DFT results

Crystal, Space group, Case, Method, Remark, Result
Al3Ir, "P63/mmc, no. 194", iridium-on-aluminum-site plus aluminum monovacancy pair, RPBE, "the same calculation in r2SCAN missed its lab check on diffusion in compounds; a lower path may exist; a lower form of the defect may exist; the crystal distorts easily, so it may depend on the cell", activation energy for migration within the ab plane 0.94 eV; basal-plane migration barrier relative to the lowest metastable state on the path 0.50 eV; migration energy Em (∥ c) 2.14 eV
amorphous form of InGaZnO4, -, "O atom (bonded to 1 In, 1 Ga and 1 Zn; 3.27 Å from the defect) at an O vacancy (charge 0; the missing O was bonded to 2 In, 1 Ga and 1 Zn; nearest metals In at 1.8 Å, Zn at 1.9 Å, Ga at 2.2 Å, In at 2.7 Å and Zn at 3.2 Å)", r2SCAN, not checked against measurements; a learned potential made the glass; with the core hole its sign may differ, initial-state ΔBE(O 1s) vs. the O mean in the defect-free film -0.51 eV; initial-state ΔBE(O 1s) vs. the same atom without the defect -0.26 eV
initially clean β-Si3N4(10-10) surface after adsorption of 2.3 HCl molecules per nm², -, 1.32 nm² supercell, r²SCAN+rVV10, "a rebuilt layer, which a real surface needn't reach; from a provisional projection", "back-bond strength as mean ICOHP before modification, N–Si bonds that stay intact at surface N bonding to 1 added H -10.63 eV; bond-averaged ICOHP for intact back bonds from surface N with 1 added H to neighboring Si, after modification -8.63 eV"
Ti, P63/mmc, "close-packed steps (A and B in turn) on the (0001) surface, unreconstructed, one layer high, from the vicinal (01-16) surface with terraces 7.5 Å wide, mean of two alternating steps", PBEsol, the same calculation in r2SCAN+rVV10 missed its lab check, ledge formation energy per edge repeat unit 252 meV; step formation energy β per unit length 86.9 meV/Å
CH3NH2* → CH2NH2* + H* on Ru(10-11), -, -, rev-vdW-DF2, not checked against measurements, ΔE of reaction with adsorbates at infinite separation -0.40 eV
amorphous HfO2 surface with an OH density of 6.7 nm⁻², -, "reaction [C4H9S]* + Hf(NEtMe)4 → NEtMe* + [C4H9S]Hf(NEtMe)3 (Hf(NEtMe)4 = tetrakis(ethylmethylamido)hafnium) at a full inhibitor layer of butanethiol (bound by BuSH + OH* → C4H9S* + H2O; 3.3 per nm²), less one molecule per cell,, surface cell area 1.19 nm²", rev-vdW-DF2//r²SCAN+rVV10, not checked against measurements; an unconfirmed saddle; one patch of a glass that a learned potential made, transition-state energy referenced to the reactants at infinite separation 0.59 eV; activation barrier from the adsorbed state 1.61 eV
the gas-phase dissociation RhOBr2 → RhOBr + Br, -, -, ωB97M-V//ωB97X-D3(BJ), not checked against measurements, bond cleavage energy at 0 K 2.12 eV
diamond cubic Si, Fd-3m, "N on Si's site next to interstitial O, in its lowest form at each charge", HSE06, -, "acceptor ionization energy (-1/0) 0.95 eV; pressure coefficient of ε(0/-1) − EV -19 meV/GPa; pressure dependence of the (0/-1) level depth below EC, d(EC − ET)/dP 1 meV/GPa"